Compound & Symmetry & Case & Method & Surface formation energy [J/m^2] \\
\hline
cubic yttrium oxide fluoride (110) surface & #216 & top layer YOF, then YOF & r²SCAN & 1.10 \\